Computed values

When a (010)-oriented surface of MgTiAu4 (Cmmm, no. 65) (t_film = 17.2 Å) is calculated with r2SCAN, the surface energy per unit area is 1.60 J/m2.